Calculated properties

| Formula | Case | Method | Remark | Total electron-impact ionization cross section at 100 eV [Å²] | Total electron-impact ionization cross section at 200 eV [Å²] | Total electron-impact ionization cross section at 500 eV [Å²] | Total electron-impact ionization cross section at 1000 eV [Å²] |
|---|---|---|---|---|---|---|---|
| gaseous CoO(OH) | name: hydroxooxocobalt | binary-encounter-Bethe (BEB) theory on G0W0 levels//ωB97X-D3(BJ) | not checked against measurements | 7.24 | 6.55 | 4.38 | 2.81 |
| gaseous IrO2Br | name: bromodioxoiridium | binary-encounter-Bethe (BEB) theory on G0W0 levels//ωB97X-D3(BJ) | not checked against measurements | 11.8 | 9.69 | 5.87 | 3.61 |